First-principles data

r2SCAN ΔSCF on HSE06+D3(BJ) geometries run on amorphous HfO2 on monolayer WS2, Hf atom (bonded to 7 O at 2.03 to 2.30 Å; 2.3 Å into the amorphous HfO2 from the interface) in a stack (remark: atoms' shifts narrowly missed their lab check; one small model of the interface; the frozen core made Hf's shifts 21% too large in test molecules) finished: Hf 4f binding energy shift relative to the average inside the amorphous HfO2 = 0.08 eV
r2SCAN+rVV10 run on antipolar orthorhombic (Pbca) Hf0.5Zr0.5O2 with Gd on 12.5% of the cation sites, Si on 6.25% of the cation sites and compensating vacancies on 3.12% of the O sites, stress-free, one quasi-random Hf13Zr13Gd4Si2O62 cell finished: cell volume per cation = 33.78 Å³
transition-state theory with Eckart tunneling on PBE0-D3(BJ)//ωB97X-D3(BJ) run on gas-phase protolysis MoH2Cp2 + HCOOH → MoH(HCOO)Cp2 + H2 (remark: the same calculation in ωB97M-V missed its lab check on rates) finished: log₁₀ of the rate coefficient in cm³ molecule⁻¹ s⁻¹ at 100 °C in the high-pressure limit = -33.8, log₁₀ of the rate coefficient in cm³ molecule⁻¹ s⁻¹ at 200 °C in the high-pressure limit = -29.6, log₁₀ of the rate coefficient in cm³ molecule⁻¹ s⁻¹ at 300 °C in the high-pressure limit = -26.8, log₁₀ of the rate coefficient in cm³ molecule⁻¹ s⁻¹ at 400 °C in the high-pressure limit = -24.8
LAK on r2SCAN geometries run on amorphous indium gallium oxide with an atomic In:Ga ratio of 3:1, In atom (bonded to 5 O; 3.62 Å from the defect) at an O vacancy (charge +2; the missing O was bonded to 3 In; nearest metals In at 2.2 Å, In at 2.3 Å, In at 2.3 Å, In at 3.6 Å and In at 3.6 Å) (remark: such values missed their lab check, which had only other elements; a learned potential made the glass) finished: QCC C_Q for In-115 = 183 MHz
PBEsol ΔSCF on r2SCAN+rVV10 geometries run on surface-hydroxylated m-HfO2(-111) (2.3 OH_t and 2.3 OH_br per nm²), C atom (bonded to 2 H, C and I) of intact adsorbed EtI, surface coverage 0.76 nm⁻² (remark: not checked against measurements) finished: core-level C 1s binding-energy shift (relative to C bonded to 2 H, C and I in gaseous EtI) = -0.91 eV
RPBE-D3//r2SCAN+rVV10 run on clean monoclinic ZrO2(-111) substrate after SiHCl3 adsorption, coverage 0.75 per nm², reacted: split into SiHCl2 (on O and Zr) and Cl (on Zr), 1 Si-Cl bond opened (remark: not checked against measurements; other products may be lower) finished: reactive adsorption energy relative to the gas-phase molecule (negative = exothermic) = -2.11 eV
ωB97M-V//PBE0-D3(BJ) run on the gas-phase reaction Al(N(CH3)2)2(iPr-amd) → Al(CH3CH(CH3)NC(CH3)NCHCH3)(N(CH3)2)2 + CH3, iPr-amd: N,N'-diisopropylacetamidinate (remark: not checked against measurements) finished: ΔH_298K of reaction = 325.6 kJ mol⁻¹
rev-vdW-DF2 run on hydroxylated wurtzite ZnO(0001), with 5.6 bridging OH per nm², band of the O-H stretch of OH bonded to three Zn (6 modes per cell), 1.1 nm² cell (remark: such values missed their lab check in r2SCAN+rVV10; the slab has an unscreened polarization field) finished: harmonic vibrational frequency (intensity-weighted average) = 3668 cm⁻¹